Simulation summary

r2SCAN+rVV10 shifted to the HSE06 gap gives trigonal Br6 Li1 Os1 Tl1 (P-31c, no. 163) a calculated absorption onset energy minus bandgap of 0.03 eV, a direct optical absorption onset E_onset at 10 μm⁻¹ of 1.52 eV, an α at 589 nm (direct transitions only) of 3.7 per μm and an ideal solar conversion efficiency of a 0.5 micron thick PV cell without phonon-assisted absorption of 26.3 %.
r2SCAN+U+rVV10 gives monoclinic Cl6 K1 Rb1 V1 (C2, no. 5) a cell volume per atom of 31.6 Å³ per atom.